DFT results

compound	system	method	remark	transition level above valence band of amorphous HfO2 (+2/0) [eV]
an O vacancy near the interface of amorphous HfO2 on amorphous Al2O3	5.0 Å into the amorphous Al2O3 from interface 1	HISS	one site in one model; the defect moves or rebonds away from this site; an unsure charge correction; a lower structure may be missing; the same calculation in HSE06 missed its lab check	4.68